Computed values

- a-SiBCN containing 8 at.% H (Si28B24N54C8H10 cell), one CH4 molecule, at the minimum-energy site of one simulation cell, centre 3.09 Å from the closest atom of the guest-free glass, closest contact H···H = 2.58 Å: r²SCAN on r²SCAN+rVV10 geometries (remark: not checked against measurements; the glass is a bond-switching model; for the intact gas, which may also react with the glass) solution energy (relative to the free gas, negative if bound) -0.15 eV
- WCl5 adsorbed on β-Si3N4(0001) with 6.0 OH and 6.0 NH per nm², coverage 0.67 per nm², intact: RPBE-D3//r²SCAN+rVV10 (remark: not checked against measurements; the surface is metastable, as it has a lower form; a bond of the surface opens) adsorbate binding energy E_b (more negative = stronger binding) -1.38 eV
- low-density a-InGaZnO4 (ρ = 5.53 g/cm³), O atom (bonded to 1 Ga and 3 Zn; 3.10 Å from the defect) at interstitial H (charge -1; as a hydroxyl; nearest metals Zn at 2.3 Å, Zn at 2.4 Å, Ga at 3.0 Å, In at 3.0 Å and Zn at 3.0 Å): HSE06 on r²SCAN geometries (remark: such values missed their lab check; a learned potential made the glass; metals trap two of the electrons, and in HSE06 such forms are almost never as stable as charge +1; includes a lasting rearrangement of the glass) ¹⁷O quadrupole coupling C_Q (eQV_zz/h) 3.20 MHz
- amorphous phase of In-Ga-Zn-O with 5:1:6 cation stoichiometry, Zn atom (bonded to 4 O; 2.27 Å from the defect) at an O vacancy holding two H (charge +2; as one H on metal and a hydroxyl; the missing O was bonded to 1 In and 3 Zn; nearest metals Zn at 1.8 Å, In at 2.0 Å, Zn at 2.4 Å, Zn at 2.4 Å and In at 3.6 Å): HSE06 on r²SCAN geometries (remark: such values missed their lab check; a learned potential made the glass; includes a lasting rearrangement of the glass; the sign means little, as η is near 1) ⁶⁷Zn NMR quadrupolar coupling parameter C_Q 14.2 MHz
- clean Ru(0001) surface, reaction Ru(PhEt)(Et-chd) → Ru(PhEt)* + Et-chd* (Ru(PhEt)(Et-chd) = (1-ethyl-1,4-cyclohexadiene)(ethylbenzene)ruthenium) at a full inhibitor layer of aniline (bound by aniline → C6H6N* + ½ H2; 1.9 per nm²), 1.57 nm² supercell: r²SCAN+rVV10 (remark: not checked against measurements; an unconfirmed saddle; the inhibitors move aside, over an unknown barrier) E_TS relative to the separated reactants 1.23 eV, activation energy from the adsorbed state 2.39 eV, TS energy on the inhibited surface relative to that on the uninhibited surface, each at its best site 3.34 eV
- 2H-MoSe2 in No. 194, P at an interstitial site: DD-RSH-CAM P–Se nearest-neighbour bond length for charge 0 2.09 angstrom, P–Se nearest-neighbour bond length for charge -1 2.06 angstrom
- Cl-terminated α-cristobalite SiO2(101) (4.9 Cl nm⁻²), etch step (*O)3SiCl + HF(g) + HF(g) → (*O)3SiF + HCl(g) + HF(g) (HF replacing Cl, with a second HF as the proton's relay), 1.63 nm² surface cell: HSE06-D3(BJ)//r²SCAN+rVV10 (remark: not checked against measurements) E(slab with both reactants co-adsorbed) − E(slab) − ΣE(isolated molecules) -0.50 eV, overall reaction energy (isolated reactants to isolated products) -0.42 eV, energy of reaction from infinitely separated reactants to surface-bound products prior to desorption -0.89 eV, energy to remove the two co-adsorbed product molecules to the gas phase 0.48 eV
- Σ17(223)[1-10] STGB in fcc Au: PBEsol (remark: not checked against measurements; the work of separation may be too high) separation work 1.81 J/m^2